Calculated properties

compound	space group	case	functional	result
As4 Cd1 Mg1 Si2	I-4	(110)-oriented surface	r2SCAN+rVV10	surface energy 0.8 J/m²
Cs1 Cu2 Se4 V1	Pma2	-	r²SCAN	computed band gap 1.0 eV
Ag1 Cd2 Se4 Tl1	Pmn21	-	r2SCAN+rVV10	volume 29 Å³ per atom
C1 Hf2 Tl2	P63/mmc	-	r²SCAN	density 13.00 g/cm³; energy above competing phases 87 meV/atom; cohesive energy 5.39 eV/atom; states at Fermi level 0.30 per eV per atom